First-principles data

With r2SCAN (Freysoldt), we obtain for fourfold vacancy beside Al in polar HfO2 at Δμ(O) = −3 eV (remark: Fermi level 2 eV below the conduction edge) an E^f of 3.84 eV.